Within r2SCAN, the Sb_Sn defect in CaLaPt4Sn2 [P-6m2] (substitution level 1/8) is found to have a mean density of states in a window of roughly ±0.4 eV centred on EF of 0.471 states/eV per atom. The (111) face of Hf6Zr2N [Fm-3m] (slab thickness = 20.6 Å) was studied in HSE06 (remark: doubtful: it includes the strain energy of another functional's geometry), where its E_surf equals 1.90 J m⁻². Within optB88-vdW, the Cl_Se defect (site 2 of 4) in TaWSe2Te2 [P3m1] (substitution level 1/12) is found to have a mean density of states in a window of roughly ±0.4 eV centred on EF of 0.395 states/eV per atom. A freestanding sheet of Bi3Se4 [R-3m] (layer count 1) was studied in LDA, where its mean density of states in a window of roughly ±0.2 eV centred on EF equals 0.339 states/eV per atom. Within PBEsol, EuPdGe3 [I4mm] is found to have a volume of 19.5 Å³/atom. Experiment gives AgCl (Fm-3m) an electron affinity of 3 eV. The (11-20) face of AgCl [R3m] (slab thickness = 4.2 Å) was studied in HSE06, where its conduction band minimum below the vacuum level equals 3.39 eV. A freestanding sheet of WSnS4 [Pmmn] (3 layers thick) was studied in r2SCAN+rVV10, where its work function Φ equals 6.08 eV. W3MoS4Te4 [Cm] was studied in optB88-vdW (remark: doubtful), where its electron band mass equals 1.70 m₀. The Si_Ge defect in V6GeSb [Pm-3] (substitution level 1/4) was studied in LDA (remark: doubtful: it includes the strain energy of another functional's geometry), where its substitution energy E_sub equals -0.48 eV. The (001) face of Ru6Al5P [Immm] (slab thickness = 18.8 Å) was studied in HSE12s, where its mean density of states in a window of roughly ±0.2 eV centred on EF equals 0.396 states/eV per atom. Within HSE06, the (100) face of PdZn8 [I4/mmm] (slab thickness = 8.1 Å) (remark: doubtful) is found to have a mean density of states in a window of roughly ±0.2 eV centred on EF of 0.308 states/eV per atom. Within vdW-DF2, the Se_S defect in braggite PdPt3S4 (substitution level 1/16) is found to have a calculated largest spacing between adjacent energy levels near the Fermi level of 0.246 eV and a calculated energy of the lowest unoccupied state relative to the highest occupied state of 0.246 eV. The (110) face of Ru2RhPt [P4mm] (slab thickness = 7.6 Å) was studied in r2SCAN, where its mean density of states in a window of roughly ±0.2 eV centred on EF equals 1.226 states/eV per atom. Ca5ZnPb3 [P63/mcm] was studied in r2SCAN+SOC, where its mean density of states in a window of roughly ±0.4 eV centred on EF equals 0.537 states/eV per atom. Within PBEsol, Cu2Co2Cl6IBr [P1] is found to have an enthalpy of formation of -0.52 eV per atom. Pt2CoNiAl6 [Pm] was studied in r2SCAN, where its volume equals 14.7 Å³/atom. The Sr_Sn^{0} defect in Sr6Sn2O [P21/c] (36-atom cell, μi = μi(pure element)) was studied in PBEsol+D3 (remark: doubtful: it includes the strain energy of another functional's geometry), where its formation enthalpy equals 4.14 eV. Within HSE06, the (001) face of AuBi [Fddd] (slab thickness = 11.6 Å) is found to have a calculated band gap of 0.00 eV. Within OFR2, a neutral Rh interstitial in ZrRhAl5 [P4/mmm] (28-atom cell) is found to have a mean density of states in a window of roughly ±0.4 eV centred on EF of 0.300 states/eV per atom. Within vdW-DF2, a (10-10)-oriented film of MgCu3Zn2 (~11 Å thick, outermost Cu replaced by Pt) is found to have a mean density of states in a window of roughly ±0.2 eV centred on EF of 0.310 states/eV per atom. Within LAK, a neutral H interstitial in SrRhO6At [P312] (27-atom cell) is found to have a calculated largest spacing between adjacent energy levels near the Fermi level of 0.873 eV and a calculated energy of the lowest unoccupied state relative to the highest occupied state of 0.525 eV. The (010) surface of BeCd2SeTe2 [Imm2] (4.3 Å film) was studied in HSEsol, where its calculated Eg^dir equals 2.415 eV. Within PBEsol, Ba4Mg4SiGe3 [Pm] is found to have an enthalpy of formation of -0.49 eV per atom. A neutral In-on-Ir antisite (4-fold site) in SrIr2In2 [P4/nmm] (30-atom cell) was studied in HSE06, where its mean density of states in a window of roughly ±0.4 eV centred on EF equals 0.368 states/eV per atom.